First-principles data

ωB97M(2)//PBE0-D3(BJ) gives the gas-phase reaction MoO2(OH)2 → MoO2(OH) + OH (remark: not checked against measurements) a ΔH_diss(298 K) of the bond of 451.9 kJ/mol.

r2SCAN-D4//ωB97X-D3(BJ) predicts that the gas-phase ion-pair dissociation e⁻ + AlF2(NH2) → AlF(NH2)⁺ + F⁻ + e⁻ (remark: not checked against measurements) has a thermochemical threshold at 0 K of 11.08 eV.

rev-vdW-DF2 on r2SCAN+rVV10 geometries predicts that one N2 molecule in hydrogenated amorphous carbon (a-C:H) with 36% H (modelled as C96H54) (at one cell's bottleneck, centred 1.81 Å from the nearest atom of the undisturbed glass, closest contact N to H 1.89 Å) (remark: not checked against measurements; the glass is a bond-switching model; for the intact gas, which may also react with the glass) has an activation energy for permeation, from the gas phase to the top of the easiest path through the glass of 1.31 eV and a migration energy Em (deepest site to the peak of the lowest-barrier path across the glass) of 1.61 eV.

rev-vdW-DF2 gives the reaction CHCHCHCHCHCH* → CHCHCHCH* + C2H2* on Mo(110) a breaking C–C bond length in the transition state of 1.87 angstrom, a TS imaginary mode frequency with a frozen slab (absolute value) of 347 cm^-1, a net adsorbate charge at the transition state from Bader analysis of -2.29 e and a ZPVE correction to the forward barrier height of -0.04 eV.

DFT-r2SCAN gives interstitial B paired with interstitial O in Al in Fm-3m (supercell of 108 sites, pair distance 3.22 Å, 1 shared host neighbour, B with 6 and O with 4 neighbouring Al) (remark: not checked against measurements) an Eb (positive if bound) of 0.202 eV.

CCSD(T)//ωB97X-D3(BJ) predicts that gaseous AuF2 (name: gold difluoride) (remark: not checked against measurements) has an adiabatic ionization energy (AIE) of 12.07 eV, a vertical electron affinity of 4.37 eV and an anion VDE of 4.66 eV.

RPBE + a wind-force scattering model gives the vacancy-mediated jump of one Pd solute atom into an adjacent vacant Ru site in Ru in P63/mmc (hop length 2.7 Å, hop vector (1, 1, 0) in units of the lattice vectors a, b, c) (remark: the same calculation in r2SCAN missed its lab check; its sign is often wrong in transition metals) a wind effective valence times resistivity, K, with the current parallel to the atomic jump (negative sign for a wind force along the electron flow) of -32 μΩ-cm.

r2SCAN+rVV10//rev-vdW-DF2 predicts that the reaction Ni(CO)4* → Ni(CO)3* + CO* on Al/Ni-terminated NiAl(110) precovered with 5.3 CH3 per nm² (0.94 nm² surface supercell) (remark: the same calculation in rev-vdW-DF2 missed its lab check on clean surfaces' barriers; counts from the reactant's rearranged layer; the top may be too high, as its layer is in a higher form than the reactant's; any barrier to entering the layer is left out; the top lies below the separated reactants or products) has an apparent activation barrier, referenced to the gas-phase reactant of -0.53 eV.